DFT results

[PBEsol ΔSCF on r²SCAN+rVV10 geometries] amorphous Al₂O₃ surface at a coverage of 7.2 OH per nm², surface O atom (bonded to Al, and to C of the adsorbate; accepting an H bond from O; 0.7 Å below the adsorbate-free surface's top heavy atom) beside reacted MeCHO (bonded to the surface, from which H2O came loose), surface concentration Γ = 0.90 nm⁻² (remark: one small patch, and a learned potential made the glass; the surface is metastable, as it has a lower form; other products may be lower): O 1s XPS binding energy referred to the vacuum level of the surface before adsorption and calibrated to a single measured peak = 536.52 eV, XPS chemical shift of O 1s from the substrate component = 0.47 eV
[HSE06 on r²SCAN+rVV10 geometries] SrTiO₃/SrZrO₃ superlattice (perovskite structure, (111) orientation), alternating 1 and 1 cation planes, zero stress (remark: not checked against measurements): formation energy relative to 0.5 perovskite SrTiO₃ + 0.5 perovskite SrZrO₃ = 60.9 meV per formula unit
[r²SCAN+rVV10] hydrogenated amorphous silicon carbide (SiC:H) with 42% H (modelled as Si40C44H60), reaction Si-Si + H2O → Si-OH + H-Si of one molecule with one Si-Si bond, at one 2.31 Å bond picked as typical, with the attacked Si bonded to 1 H, 2 C and 1 Si, and the leaving Si to 2 C and 2 Si at angles of 103°, 113° and 114° to the bond, with the molecule beside it, before it reacts (remark: the glass is a bond-switching model): Si···Si separation between the attacked centre and the departing atom = 2.31 Å, distance of the molecule's oxygen atom from the attacked silicon atom = 3.27 Å, d(O_molecule–H_transferred) = 0.97 Å, leaving Si–transferred H separation = 5.37 Å
[DD-PBE0 on HSE06 geometries] β-trisilicon tetranitride, defect pair of a N monovacancy and Si-site B, charge +1, spin 1/2, on the N site with 3 Si at a mean 1.73 Å, about Cs symmetry, nucleus: N with 3 Si at 1.70 to 1.76 Å, 1.7 Å from the atom with the most spin, mean of 2 alike (remark: this charge is never the stable one): ¹⁴N Fermi contact hyperfine constant = 6.54 MHz, ¹⁴N anisotropic hyperfine constant b (A∥ = a + 2b) = 1.47 MHz, quadrupolar coupling constant C_Q for nitrogen-14 = -2.30 MHz, net spin within the atom's Voronoi cell = 0.026 electrons
[r²SCAN] In-Ga-Zn oxide (amorphous, 1:2:1 metal atomic ratio), O atom (bonded to 2 In and 2 Ga; 3.92 Å from the defect) at an O vacancy (charge 0; the missing O was bonded to 1 In and 2 Ga; nearest metals In at 1.6 Å, Ga at 1.7 Å, Ga at 2.1 Å, Ga at 3.5 Å and Ga at 3.7 Å) (remark: such values missed their lab check; a learned potential made the glass): C_Q (e²qQ/h) of ¹⁷O = -1.77 MHz, η (EFG) = 0.71
[scalar-relativistic r²SCAN] isolated Ca⁰–Cs⁰ atom pair, pair potential normalized to the Coulomb repulsion of the bare nuclei, lowest electronic state obtained (remark: not checked against measurements): screening function Φ(R = 0.6 Å) = 0.0401, screening function Φ(R = 0.7 Å) = 0.0282, screening function Φ(R = 0.8 Å) = 0.0208, screening function Φ(R = 0.9 Å) = 0.0159, screening function Φ(R = 1 Å) = 0.0123, screening function Φ(R = 1.1 Å) = 0.00935
[r²SCAN+rVV10] CF₃COOH on the bare ruthenium (0001) surface, adsorbed without dissociation, 0.99/nm²: shortest O-Ru bond length between adsorbate and surface = 2.06 Å, shortest C-Ru bond length between adsorbate and surface = 2.12 Å, largest C-O bond length change upon adsorption = 0.153 Å, largest C-F bond length change upon adsorption = 0.016 Å, largest Δd(C-C) on adsorption = -0.013 Å
[HSE] cubic diamond (carbon), migration of the Au interstitial, path: the lowest for long-range travel, charge +1 (remark: the same calculation in r2SCAN missed its lab check): volume of migration, defined as +∂E_m/∂p = 0.7 Å^3, rate of change of the diffusion barrier with equibiaxial tensile strain in the (001) plane, lowest value over orientations = -150 meV/%, biaxial strain sensitivity of the activation energy for migration, (001) plane, tension positive, signed maximum over orientations = 156 meV/%, minimum strain derivative of the migration barrier over orientations, uniaxial stress along [110] (tensile strain positive) = -159 meV/%, max. dE_m/dε over orientations (uniaxial stress ∥ [110], tensile ε > 0) = 314 meV/%
[RPBE at r²SCAN's lattice] m-hafnium(IV) oxide, defect pair of an O monovacancy and O-site C, charge +4, at a 4-fold site of O and a 3-fold site of O, C1 symmetry, local vibrational mode: the only one (remark: its lab check passed, but had no case like this): harmonic frequency = 930 1/cm
[rev-vdW-DF2] dissociation of adsorbed CH₂NH₂ into adsorbed CHNH₂ and H on the Al/Rh-terminated RhAl(110) surface (remark: not checked against measurements): Δ_rE for separately adsorbed species = 0.05 eV
[ωB97M-V//ωB97X-D3(BJ)] gas-phase dissociation GeH(NMe2)2⁺ → GeH(NMe2) + NMe2⁺ (remark: not checked against measurements; a ground state's spin is unsure; the ion is taken intact, though it has a lower isomer): dissociation energy at 0 K = 4.17 eV
[CCSD(T)//PBE0-D3(BJ)] gas-phase reaction GeCl(OH)3 → GeCl(OH)2 + OH (remark: not checked against measurements): bond dissociation enthalpy at 298 K = 435.2 kJ/mol